Compound  Symmetry  System  Theory  Remark  Result
3C-SiC  F-43m  Zn on Si's site, net spin 3 μB at charge +1 and 2 μB at charge 0  HSE06 + one-dimensional multiphonon theory  the carrier changes its orbital on the way; from an extrapolated curve; such values missed their lab check badly, and real capture can be far faster  direct multiphonon capture cross-section at 300 K (hole capture at charge 0) 1.4e-14 cm²; direct multiphonon capture cross-section at 150 K (hole capture at charge 0) 1.9e-14 cm²; direct multiphonon capture cross-section at 450 K (hole capture at charge 0) 1.1e-14 cm²; direct multiphonon capture coefficient at 300 K (hole capture at charge 0) 1.2e-07 cm³/s; activation energy of the capture cross-section near 300 K (hole capture at charge 0) -0.01 eV
monoclinic HfO<sub>2</sub>  P2<sub>1</sub>/c  C<sub>O</sub>–La<sub>Hf</sub> complex, O site, CN = 3 (Hf), d<sub>avg</sub> = 2.08 Å, M = 1 μB (q = +2), 2 μB (q = +1), metastable at q = +2  HISS + one-dimensional multiphonon theory with HSE06 coupling  it has rearranged away from the named sites; one charge is never the lowest (negative U); other routes probably dominate; such values missed their lab check badly, and real capture can be far faster  direct multiphonon capture cross-section at 300 K (electron capture at charge +2) 3.1e-21 cm²
GaN  -  Fe<sub>Ga</sub>–Zn<sub>Ga</sub> complex, net spin moment: 4 μB for charge 0, 5 μB for charge -1, metastable defect configuration for charge 0  DD-r2SCAN + one-dimensional multiphonon theory with HSE06 coupling  from an extrapolated curve; such values missed their lab check badly, and real capture can be far faster  direct multiphonon capture cross-section at 300 K (hole capture at charge -1) 5.5e-15 cm²
InGaZnO4  P2/m  N on O's site next to Sn on In's site, with its cations ordered, on the In site with 6 O neighbours at a mean 2.19 Å and the O site with 3 In + 1 Zn neighbours at a mean 2.12 Å, net spin 2 μB at charge +2 and 1 μB at charge +1, in a metastable form at charge +1  HSE06 + one-dimensional multiphonon theory  one charge is never the lowest (negative U); the pair isn't bound at some charges; from an extrapolated curve; other routes probably dominate; depends on where the coupling is taken; such values missed their lab check badly, and real capture can be far faster  direct multiphonon capture cross-section at 300 K (electron capture at charge +2) 6.6e-21 cm²; direct multiphonon capture cross-section at 150 K (electron capture at charge +2) 1.6e-22 cm²; direct multiphonon capture cross-section at 450 K (electron capture at charge +2) 1.2e-19 cm²; direct multiphonon capture coefficient at 300 K (electron capture at charge +2) 1.5e-13 cm³/s; activation energy of the capture cross-section near 300 K (electron capture at charge +2) 0.18 eV
Si  -  Pt<sub>Si</sub>–S<sub>Si</sub> complex, overall spin moment 1 μB when the defect charge is +1, 2 μB when it is 0  DD-r2SCAN + one-dimensional multiphonon theory with HSE06 coupling  the spin is unsure; from an extrapolated curve; other routes probably dominate; such values missed their lab check badly, and real capture can be far faster  direct multiphonon capture cross-section at 300 K (hole capture at charge 0) 1.3e-21 cm²
GaAs  -  point defect Sb<sub>Ga</sub>, overall spin moment 0 μB when the defect charge is +2, 1 μB when it is +1  r2SCAN + one-dimensional multiphonon theory with HSE06 coupling  other routes probably dominate; such values missed their lab check badly, and real capture can be far faster  direct multiphonon capture cross-section at 300 K (hole capture at charge +1) 2.3e-19 cm²
rutile GeO2  P42/mnm  Co on Ge's site, net spin 1 μB at charge 0 and 0 μB at charge -1  r2SCAN + one-dimensional multiphonon theory with HSE06 coupling  a lower electronic state was found; from an extrapolated curve; other routes probably dominate; depends on where the coupling is taken; such values missed their lab check badly, and real capture can be far faster  direct multiphonon capture cross-section at 300 K (hole capture at charge -1) 1.7e-14 cm²
β-Ga<sub>2</sub>O<sub>3</sub>  -  Al<sub>Ga</sub>–Vac<sub>O</sub> complex, with the O site 3-coordinated by Ga (⟨d⟩ = 1.91 Å) and the Ga site 6-coordinated by O (⟨d⟩ = 2.00 Å), net spin moment 0 μ_B at q = +2, 1 μ_B at q = +1, q = +2 metastable  r2SCAN + one-dimensional multiphonon theory with HSE06 coupling  one charge is never the lowest (negative U); the pair isn't bound at some charges; one vibration describes it poorly; from an extrapolated curve; other routes probably dominate; such values missed their lab check badly, and real capture can be far faster  direct multiphonon capture cross-section at 300 K (electron capture at charge +2) 2.2e-16 cm²
α-Al2O3  R-3c  C on O's site, net spin 1 μB at charge +1 and 2 μB at charge 0  r2SCAN + one-dimensional multiphonon theory with HSE06 coupling  one charge is never the lowest (negative U); a lower electronic state was found; one vibration describes it poorly; from an extrapolated curve; such values missed their lab check badly, and real capture can be far faster  direct multiphonon capture cross-section at 300 K (electron capture at charge +1) 1.9e-14 cm²
HfZrO4  Pc  F on O's site next to interstitial H, on the O site with 1 Hf + 2 Zr neighbours at a mean 2.11 Å, net spin 1 μB at charge -1 and 0 μB at charge -2  HSE06 + one-dimensional multiphonon theory  one charge is never the lowest (negative U); one vibration describes it poorly; such values missed their lab check badly, and real capture can be far faster  direct multiphonon capture cross-section at 300 K (electron capture at charge -1) 6.9e-24 cm²; direct multiphonon capture cross-section at 450 K (electron capture at charge -1) 2.3e-21 cm²; direct multiphonon capture coefficient at 300 K (electron capture at charge -1) 6e-17 cm³/s; activation energy of the capture cross-section near 300 K (electron capture at charge -1) 0.45 eV
anatase TiO<sub>2</sub>  -  point defect Zn<sub>Ti</sub>, overall spin moment 1 μB when the defect charge is +1, 0 μB when it is 0  HISS + one-dimensional multiphonon theory with HSE06 coupling  the same atoms are lower as another defect; the host also self-traps holes; such values missed their lab check badly, and real capture can be far faster  direct multiphonon capture cross-section at 300 K (hole capture at charge 0) 1.4e-14 cm²